Calculations on a Ge_Ga center (next to 3 As and 1 Te) in Ga5As3Te3 (Pmm2) (1 in 15) with HSE06 (remark: doubtful: it includes the strain energy of another functional's geometry) yield a substitution energy of 1.83 eV.
Calculations on the (010) surface of Ca2SrTe3 (Immm) (12.8 Å film) with optB88-vdW yield a theoretical minimum direct band gap of 1.808 eV.
Calculations on SnSi3O8 (P3m1) with PBEsol yield a harmonic average of the effective mass of holes over crystal directions of 2.146 mₑ.
Calculations on an As_S center (next to 2 Cu and 2 Zr) in a sheet of ZrCu2S3 (1 in 18) with r2SCAN yield an a-axis length of 3.643 Å, a b of 11.02 Å, a geometric thickness (center to center of the outermost atoms) of 3.259 Å, a ⟨d⟩ from the doped site to its 4 NNs of 2.534 Å and a relative change in area per atom of -0.065 %.
With PBEsol, we obtain for a (100)-cut slab of Pt8Fe (about 8 Å thick ({110} on the underlying cubic axes), with Ag for the outermost Pt) a magnetic moment per atom of 0.46 μB/atom.
Calculations on the (001) surface of Ge5Si (P21/m) (9.7 Å film, hydrogen-capped) with optB88-vdW yield a valence band maximum below the vacuum level of 4.31 eV.
Calculations on Ba4O3 (P-43m) with AM05 yield a speed of sound (longitudinal, polycrystalline) of 3.437 km s⁻¹, a vt (polycrystal) of 1.550 km s⁻¹ and an elastic Debye temperature θD of 166.3 K.
Calculations on the (10-10) surface of Al4NiPt2 (R-3m) (6.0 Å film) with vdW-DF3-opt2 (remark: doubtful: it includes the strain energy of another functional's geometry) yield a surface formation energy of 1.82 J m-2.
With CAM-B3LYP, we obtain for Co substituting for Hg in stannite Cu2HgGeS4 (I-42m) (1 in 4) a theoretical largest eigenvalue gap in the neighborhood of the Fermi level of 4.097 eV, a theoretical energy gap between occupied and unoccupied states of 4.097 eV, a total magnetization of the cell of 3 μ_B and a highest spin moment of any atom of 2.623 μ_B. As measured, undoped Cu2HgGeS4 (high-temperature orthorhombic, Pmn21) has a band gap of 1.6 eV.
With r2SCAN, we obtain for the (111) surface of In2Rh (Fm-3m) (10.9 Å film) (remark: doubtful) a near-Fermi-level density of states (DOS, window half-width ≈ 0.2 eV) of 0.498 states/eV per atom.
With r2SCAN, we obtain for a (110) film of BeSnSb2 (about 11 Å thick (on the ordered crystal's own axes), with As for the outermost Sb) a valence band maximum below the vacuum level of 4.83 eV.
Calculations on a neutral V_Br center in SnCs2Br4I2 (I4/mmm) (36-atom cell, from the pure elements) with HSE06 (remark: doubtful: it includes the strain energy of another functional's geometry) yield an E_f of 1.64 eV.
Calculations on the (010) surface of NiPdCo4 (Amm2) (6.4 Å film) with r2SCAN yield a near-Fermi-level density of states (DOS, window half-width ≈ 0.2 eV) of 0.804 states/eV per atom, a spin polarisation in the vicinity of the Fermi level of -64.02 % and a highest spin moment of any atom of 2.197 μ_B.
Calculations on a neutral Au-on-Fe antisite in Sc2FeAu (P4/mmm) (32-atom cell, from the pure elements) with MACE-MPA-0 (machine-learned potential) yield an E_f of -1.15 eV.
With PBEsol, we obtain for the (001) surface of Mo4W2Ta2Ti (C2/m) (13.4 Å film) a near-Fermi-level density of states (DOS, window half-width ≈ 0.2 eV) of 0.665 states/eV per atom.
With r2SCAN, we obtain for a Li_Na center (site 1 of 2) in ZnNa2O2 (P21/c) (1 in 16) an a-axis length of 7.627 Å, a b of 5.935 Å, a unit-cell parameter c of 5.678 Å and a volumetric strain based on volume per atom of -1.196 %.
Calculations on a neutral Sn_Ge center (next to 3 Ge and 1 Sn) in SnSiGe2 (Pm) (32-atom cell, from the pure elements) with HSE06 (remark: doubtful: it includes the strain energy of another functional's geometry) yield an E_f of 0.04 eV.
With r²SCAN+rVV10+SOC, we obtain for the (110) surface of PtMoTi3 (Cmcm) (8.5 Å film) a near-Fermi-level density of states (DOS, window half-width ≈ 0.2 eV) of 0.881 states/eV per atom.
Calculations on Cs5AuAs2 (R-3m) with r2SCAN yield an average electron effective mass of 0.47 mₑ.
With r²SCAN+D3(BJ), we obtain for Zr2SnPtSe8 (P3m1) an a-axis length of 3.773 Å and a unit-cell parameter c of 23.95 Å.
With HSE12s, we obtain for the (001) surface of Ag2TeO3 (P21/c) (10.8 Å film) an electron affinity χ of 2.83 eV.
With r2SCAN, we obtain for the (11-20) surface of Nb2Ta2Hf (R-3m) (11.7 Å film) a ⟨dNN⟩ of 2.756 Å, a slab thickness between the outermost nuclei of 9.433 Å and a shortest nearest-neighbor distance of 2.657 Å.
Calculations on a (010)-cut slab of Zn3Sr2O5 (about 8 Å thick (on the ordered crystal's own axes), with Mg for the outermost Zn) with vdW-DF3-opt1 yield a theoretical minimum direct band gap of 1.983 eV.
With SevenNet-l3i5 (machine-learned potential), we obtain for Sn2Pt2MnLi (P-4m2) a VRH shear modulus G of 18.43 GPa, an E_Hill of 51.62 GPa, a ΔE_mix vs. F-43m LiPtSn and F-43m MnPtSn of 15.54 meV/atom, a Poisson's ratio (Voigt–Reuss–Hill average) of 0.400, a speed of sound (longitudinal, polycrystalline) of 3.411 km s⁻¹ and a vt (polycrystal) of 1.391 km s⁻¹.